Calculated properties

We ran PBE+D3 on a sheet of CdBrI in P3m1 (4 layers) and found that its cleavage energy Ecl is 0.2 J m⁻².

When a Cu-for-Mn substitution (Cu_Mn) in rhombohedral MnHfO3 in R3c, no. 161 (site fraction 1/8) is calculated with GGA-PBE, the net μ_spin per cell is 4 μ_B and the largest atomic spin magnetic moment is 4.359 μ_B.

When an ultrathin sheet of monoclinic BiSb5Te9 in Cm, no. 8 (1-layer slab) is calculated with LDA, the harmonic mean of the directional hole effective masses is 0.523 m_0.

We ran PET-MAD-S 1.6+D3(BJ) (machine-learned potential) on an ultrathin sheet of 2H-WSSe in P63mc, no. 186 (3 monolayers) and found that its cleavage energy Ecl is 0.5 J m⁻².

When the (110) facet of cubic PtCdPb in F-43m, no. 216 (11.5 Å thick film) is calculated with GGA-PBE, the D(E) averaged from about 0.2 eV below to about 0.2 eV above EF is 0.505 states/eV per atom.

We ran GGA-PBE on an ultrathin sheet of PdTa2S3Se3 and found that its E_f is -0.8 eV atom⁻¹.

We ran r²SCAN on a neutral Cu vacancy in WMoCuAl5 in P4/mmm (32-atom cell) and found that its D(E) averaged from about 0.4 eV below to about 0.4 eV above EF is 0.155 states/eV per atom.

When the (110) facet of orthorhombic WMoSi4 in Cmme, no. 67 (7.8 Å thick film) is calculated with LDA, the D(E) averaged from about 0.2 eV below to about 0.2 eV above EF is 0.415 states/eV per atom.

When an Au-for-Ni substitution (Au_Ni) (next to 3 Cd, 2 Ni and 6 Ti) in hexagonal TiNiCd in P-62m, no. 189 (x_Au = 11.1%) is calculated with GGA-PBEsol, the a-axis length is 7.504 angstrom, the unit cell dimension c is 2.793 angstrom, the mean dopant–neighbour distance over the 11 closest atoms is 2.803 angstrom and the volume change per atom is 1.594 %.

When PdNi3Si4 in P21/m is calculated with GGA-PBE, the shortest nearest-neighbor distance is 2.233 angstrom.

We ran RPBE on a Pb-for-Al substitution (Pb_Al) in orthorhombic AlAs in Imm2, no. 44 (1-in-16 doping, with -1.5% equibiaxial strain parallel to (110)) (remark: doubtful: the moment doesn't fit the electron count, so bands are partly filled on this k-mesh) and found that its net μ_spin per cell is 0.850 μ_B and its largest atomic spin magnetic moment is 0.086 μ_B.

We ran GGA-PBEsol on the (10-11) facet of ilmenite-type KSbO3 (4.5 Å thick film) and found that its surface formation energy is 0.6 J m⁻².